Relaxed structures from a DFT study of the reaction Sn (adatom) + Si (top layer) → Sn (top layer) + Si (adatom) (an adatom's exchange into the top layer) on clean Si(001)-2×1, strained by +1.5% in its plane

They can include metastable forms and reference structures, such as a clean host or a free molecule. Learned potentials proposed many of the starting structures, and made any amorphous part.

A slab (H32Si112Sn), relaxed in r2SCAN+rVV10 with the first 64 atoms held:
145
Lattice="15.6054 0 0 0 15.6054 0 0 0 22.5" pbc="T T F"
H 1.951 0.807 6
H 5.852 0.807 6
H 9.753 0.807 6
H 13.655 0.807 6
H 1.951 3.094 6
H 5.852 3.094 6
H 9.753 3.094 6
H 13.655 3.094 6
H 1.951 4.708 6
H 5.852 4.708 6
H 9.753 4.708 6
H 13.655 4.708 6
H 1.951 6.996 6
H 5.852 6.996 6
H 9.753 6.996 6
H 13.655 6.996 6
H 1.951 8.61 6
H 5.852 8.61 6
H 9.753 8.61 6
H 13.655 8.61 6
H 1.951 10.897 6
H 5.852 10.897 6
H 9.753 10.897 6
H 13.655 10.897 6
H 1.951 12.511 6
H 5.852 12.511 6
H 9.753 12.511 6
H 13.655 12.511 6
H 1.951 14.798 6
H 5.852 14.798 6
H 9.753 14.798 6
H 13.655 14.798 6
Si 1.951 1.951 6.955
Si 5.852 1.951 6.955
Si 9.753 1.951 6.955
Si 13.655 1.951 6.955
Si 1.951 5.852 6.955
Si 5.852 5.852 6.955
Si 9.753 5.852 6.955
Si 13.655 5.852 6.955
Si 1.951 9.753 6.955
Si 5.852 9.753 6.955
Si 9.753 9.753 6.955
Si 13.655 9.753 6.955
Si 1.951 13.655 6.955
Si 5.852 13.655 6.955
Si 9.753 13.655 6.955
Si 13.655 13.655 6.955
Si 0 1.951 8.3
Si 3.901 1.951 8.3
Si 7.803 1.951 8.3
Si 11.704 1.951 8.3
Si 0 5.852 8.3
Si 3.901 5.852 8.3
Si 7.803 5.852 8.3
Si 11.704 5.852 8.3
Si 0 9.753 8.3
Si 3.901 9.753 8.3
Si 7.803 9.753 8.3
Si 11.704 9.753 8.3
Si 0 13.655 8.3
Si 3.901 13.655 8.3
Si 7.803 13.655 8.3
Si 11.704 13.655 8.3
Si 3.964 0 9.639
Si 3.92 3.902 9.641
Si 11.72 3.907 9.648
Si 15.545 3.901 9.638
Si 3.959 7.801 9.634
Si 7.777 7.799 9.64
Si 11.759 7.803 9.635
Si 15.6 7.797 9.631
Si 3.917 11.706 9.639
Si 7.74 11.705 9.644
Si 11.713 11.703 9.646
Si 15.552 11.711 9.625
Si 11.757 15.604 9.649
Si 7.753 3.907 9.652
Si 7.796 15.602 9.657
Si 15.581 15.602 9.654
Si 1.921 3.9 10.877
Si 9.735 3.916 10.911
Si 1.984 7.805 10.876
Si 9.774 7.807 10.877
Si 1.918 11.711 10.872
Si 9.716 11.724 10.899
Si 1.983 15.604 10.881
Si 9.789 15.585 10.918
Si 5.826 3.896 11.089
Si 13.629 3.893 11.088
Si 5.867 7.801 11.08
Si 13.692 7.784 11.054
Si 5.817 11.715 11.083
Si 13.644 11.729 11.057
Si 5.877 15.603 11.09
Si 13.668 15.59 11.106
Si 1.95 1.952 12.186
Si 9.755 1.954 12.199
Si 1.955 5.853 12.18
Si 9.768 5.888 12.221
Si 1.935 9.76 12.175
Si 9.668 9.752 12.163
Si 1.946 13.653 12.191
Si 9.777 13.643 12.254
Si 13.696 9.756 12.382
Si 5.853 1.949 12.49
Si 13.653 1.945 12.489
Si 13.675 5.848 12.475
Si 5.837 5.851 12.48
Si 5.811 9.755 12.46
Si 13.628 13.636 12.518
Si 5.853 13.658 12.49
Si 11.606 9.765 13.483
Si 3.783 1.844 13.717
Si 11.59 1.836 13.723
Si 0.116 2.045 13.71
Si 7.924 2.038 13.714
Si 0.127 5.742 13.706
Si 7.897 5.752 13.72
Si 11.636 5.939 13.739
Si 3.776 5.954 13.715
Si 3.761 9.661 13.7
Si 0.096 9.858 13.696
Si 7.85 9.891 13.702
Si 0.107 13.54 13.715
Si 7.909 13.543 13.731
Si 3.783 13.755 13.717
Si 11.573 13.629 13.79
Si 2.903 3.897 14.445
Si 0.979 7.808 14.429
Si 8.669 7.845 14.4
Si 2.879 11.709 14.441
Si 0.987 15.592 14.443
Si 8.786 15.582 14.436
Si 10.714 3.891 14.451
Si 10.964 7.91 14.905
Si 10.815 11.613 14.853
Si 0.673 3.896 15.124
Si 8.487 3.899 15.105
Si 3.206 7.813 15.109
Si 0.642 11.691 15.138
Si 3.216 15.602 15.127
Si 11.006 15.572 15.079
Si 8.427 11.687 15.161
Sn 12.331 9.864 16.174

A slab (H32Si112Sn), relaxed in r2SCAN+rVV10 with the first 64 atoms held:
145
Lattice="15.6054 0 0 0 15.6054 0 0 0 22.5" pbc="T T F"
H 1.951 0.807 6
H 5.852 0.807 6
H 9.753 0.807 6
H 13.655 0.807 6
H 1.951 3.094 6
H 5.852 3.094 6
H 9.753 3.094 6
H 13.655 3.094 6
H 1.951 4.708 6
H 5.852 4.708 6
H 9.753 4.708 6
H 13.655 4.708 6
H 1.951 6.996 6
H 5.852 6.996 6
H 9.753 6.996 6
H 13.655 6.996 6
H 1.951 8.61 6
H 5.852 8.61 6
H 9.753 8.61 6
H 13.655 8.61 6
H 1.951 10.897 6
H 5.852 10.897 6
H 9.753 10.897 6
H 13.655 10.897 6
H 1.951 12.511 6
H 5.852 12.511 6
H 9.753 12.511 6
H 13.655 12.511 6
H 1.951 14.798 6
H 5.852 14.798 6
H 9.753 14.798 6
H 13.655 14.798 6
Si 1.951 1.951 6.955
Si 5.852 1.951 6.955
Si 9.753 1.951 6.955
Si 13.655 1.951 6.955
Si 1.951 5.852 6.955
Si 5.852 5.852 6.955
Si 9.753 5.852 6.955
Si 13.655 5.852 6.955
Si 1.951 9.753 6.955
Si 5.852 9.753 6.955
Si 9.753 9.753 6.955
Si 13.655 9.753 6.955
Si 1.951 13.655 6.955
Si 5.852 13.655 6.955
Si 9.753 13.655 6.955
Si 13.655 13.655 6.955
Si 0 1.951 8.3
Si 3.901 1.951 8.3
Si 7.803 1.951 8.3
Si 11.704 1.951 8.3
Si 0 5.852 8.3
Si 3.901 5.852 8.3
Si 7.803 5.852 8.3
Si 11.704 5.852 8.3
Si 0 9.753 8.3
Si 3.901 9.753 8.3
Si 7.803 9.753 8.3
Si 11.704 9.753 8.3
Si 0 13.655 8.3
Si 3.901 13.655 8.3
Si 7.803 13.655 8.3
Si 11.704 13.655 8.3
Si 3.94 0.002 9.64
Si 7.785 0 9.642
Si 11.728 0.009 9.624
Si 15.579 0.002 9.628
Si 7.747 3.903 9.626
Si 11.73 3.899 9.649
Si 15.556 3.893 9.646
Si 3.935 11.703 9.639
Si 7.776 11.7 9.632
Si 11.729 11.695 9.624
Si 3.905 3.893 9.656
Si 3.93 7.807 9.658
Si 7.783 7.802 9.651
Si 11.762 7.811 9.659
Si 15.591 7.804 9.652
Si 15.574 11.712 9.651
Si 1.915 3.874 10.928
Si 9.721 3.905 10.87
Si 1.953 7.827 10.94
Si 9.773 7.82 10.911
Si 1.963 11.703 10.908
Si 9.754 11.701 10.885
Si 1.956 15.592 10.887
Si 9.766 15.593 10.907
Si 13.647 0.035 11.024
Si 5.868 0 11.063
Si 5.837 3.905 11.067
Si 13.647 3.897 11.097
Si 5.863 7.794 11.081
Si 13.694 7.821 11.106
Si 5.865 11.684 11.052
Si 13.63 11.683 11.054
Si 1.883 1.897 12.237
Si 9.75 1.961 12.184
Si 1.925 5.847 12.216
Si 9.748 5.845 12.191
Si 9.832 9.779 12.229
Si 9.839 13.631 12.214
Si 2.019 13.663 12.211
Si 1.966 9.786 12.26
Si 13.571 13.681 12.334
Si 5.896 1.953 12.449
Si 5.889 13.64 12.42
Si 13.662 1.939 12.491
Si 5.86 5.839 12.48
Si 13.663 5.852 12.485
Si 5.826 9.747 12.461
Si 13.67 9.775 12.517
Si 0.016 13.663 13.458
Si 3.84 1.913 13.667
Si 11.593 1.882 13.694
Si 7.93 2.063 13.724
Si 7.919 5.73 13.724
Si 0.105 5.752 13.739
Si 3.79 5.906 13.699
Si 11.597 5.928 13.704
Si 3.794 9.802 13.732
Si 7.886 9.767 13.69
Si 3.898 13.458 13.714
Si 7.916 13.619 13.683
Si 11.64 13.696 13.732
Si 0.089 1.914 13.799
Si 11.624 9.726 13.76
Si 0.123 9.927 13.796
Si 8.879 0.027 14.406
Si 2.832 3.883 14.433
Si 10.704 3.905 14.432
Si 8.865 7.763 14.416
Si 3.008 15.474 14.392
Si 0.974 7.83 14.454
Si 8.922 11.684 14.541
Si 3.198 7.827 14.918
Si 1.006 11.9 14.902
Si 0.7 15.456 14.894
Si 11.092 0.004 15.042
Si 0.631 3.855 15.096
Si 11.074 7.8 15.057
Si 8.475 3.899 15.151
Si 3.384 11.669 15.151
Sn 11.381 11.729 15.518
Si 15.19 13.542 15.817
